{"compound": "TiSiC2", "space_group": "P6_3mc", "system": "(10-10) surface, film thickness 5.5 Å", "method": "PBE", "mean distance to the nearest neighbour [Å]": 1.862, "distance between the film's outermost nuclei [Å]": 5.075, "shortest distance between two atoms [Å]": 1.810}
{"compound": "4H-silicon carbide", "system": "(10-10) surface, H-passivated thin film, t = 8.0 Å", "method": "MS2", "electron affinity [eV]": 2.20}
{"compound": "ordered NbW0.5Mo1.5S3Se3", "space_group": "P-62m", "method": "MACE-MPA-0 (machine-learned potential)", "remark": "doubtful: it includes the strain energy of another functional's geometry", "formation energy [eV/atom]": -0.81}
{"compound": "Ba2SrHf3O9", "space_group": "Cmmm", "system": "N_O defect (site 4 of 4), substitution level 1/18", "method": "HSEsol", "calculated gap between filled and empty levels [eV]": 2.263, "net spin moment of the cell [μB]": 1, "largest spin moment on one atom [μB]": 0.659}